InGaZnO₄ in the amorphous phase, O atom (neighbours Ga at 1.84 Å (which has 4 O), Zn at 2.03 Å (4 O), Ga at 2.11 Å (6 O), Zn at 2.26 Å (5 O); 2.31 Å from the defect) at interstitial H (charge 0; as H on metal; nearest metals Zn at 1.8 Å, Ga at 2.5 Å, Ga at 2.6 Å, Ga at 2.8 Å and Zn at 2.9 Å); r2SCAN meta-GGA (remark: a learned potential made the glass; the structure isn't a minimum in HSE06; this form is never the stable one in HSE06); spin-up minus spin-down s-electron count in the atomic PAW sphere 0.004 electrons; α minus β p-electron population in the atom's PAW sphere 0.115 electrons
CCCHCHO/Cu(111) adsorption system; optB88-vdW//rev-vdW-DF2 (remark: the same calculation in rev-vdW-DF2 missed its lab check); ΔEf (vs. CH₄(g), H₂O(g), H₂(g)) 6.42 eV
OH-terminated amorphous SiO₂ (4.1 OH nm⁻²), reaction O-[C2H6ClSi]* + MoCl5 → O-MoCl4* + [C2H6ClSi]Cl at a full inhibitor layer of dichlorodimethylsilane (bound by SiMe2Cl2 + H* → SiC2H6Cl* + HCl; 2.8 per nm²), less one molecule per cell,, 1.45 nm² cell, gas at 10 Pa; transition-state theory on rev-vdW-DF2//r²SCAN+rVV10 (remark: not checked against measurements; from a constrained structure, not a true saddle; one patch of a glass that a learned potential made; the slab has a lower form; the true top may be higher; with estimated vibrations); log10 of the rate constant from the adsorbed state in s⁻¹ at 400 °C 2.9
the reaction Ir(Cp)* → Ir* + (Cp)* on Ir(111); RPBE//rev-vdW-DF2 (remark: DFT didn't follow the whole path); activation energy (Ea) relative to the adsorbed reactant state 1.90 eV
amorphous In-Ga-Zn-O (In:Ga:Zn = 3:1:1), O atom (bonded to 1 In, 1 Ga and 2 Zn; to 2 In, 1 Ga and 1 Zn without the defect; 2.17 Å from the defect) at an O vacancy holding one H (charge +1; as H on metal; the missing O was bonded to 2 In and 1 Zn; nearest metals In at 1.8 Å, Zn at 1.9 Å, In at 2.1 Å, In at 3.3 Å and Zn at 3.4 Å); HSE06 on r²SCAN geometries (remark: such values missed their lab check; a learned potential made the glass; includes a lasting rearrangement of the glass); nuclear quadrupole coupling constant C_Q of ¹⁷O -2.17 MHz
reaction cymene* → cyclo[C(C(CH3)2)CHCHC(CH3)CHCH]* + H* on Ru(10-11), cymene: p-cymene; optB88-vdW//rev-vdW-DF2 (remark: the same calculation in rev-vdW-DF2 missed its lab check); activation energy (Ea) relative to the adsorbed reactant state 0.23 eV; ETS − E(gas-phase reactant) -2.59 eV
(110)-oriented Si surface in Fd-3m, #227, 19.2 Å slab, relaxed in the 1×1 cell, cut between atomic planes 1.92 Å apart, for the Si atom 2.13 Å below the outermost atom; r2SCAN meta-GGA; outward relaxation relative to the bulk-terminated position -0.02 angstrom; lateral displacement relative to the bulk-terminated position 0.05 angstrom; Bader effective charge Q -0.01 e; nearest-neighbor Si-Si distance 2.303 angstrom
reactant complex of the gas-phase reaction Al(CH3CH(CH3)O)(CH3)2 + Si(OOH)(OSiH3)3 → Al(OOSi(OSiH3)3)(CH3)2 + CH3CH(CH3)OH, singlet; second reactant: a molecular model of a hydroperoxide; surface modeled: silica; ωB97X-D3(BJ); d(Al–O) for the bond broken by the reaction 1.78 angstrom; Mayer bond order of the Al–O bond broken in the reaction 0.80; d(H–O) for the bond broken by the reaction 1.02 angstrom; Mayer bond order of the H–O bond broken in the reaction 0.82; Al-O bond distance (bond that forms during the reaction) 2.79 angstrom; Mayer bond order of the Al–O bond formed in the reaction 0.05